At the rigid-ion Morse (force field) level, GeTiO₄ (P312, no. 149) (+0.5% equibiaxial strain in (0001)) (remark: doubtful) shows a strain energy of 0.584 meV atom⁻¹ and an average in-plane stress (σxx + σyy)/2 (tensile > 0) of 0.850 GPa.
At the PET-OMat-S (machine-learned potential) level, Ba₂SnTiO₆ (P4/mmm, no. 123) shows an atomic volume of 14 A^3/atom.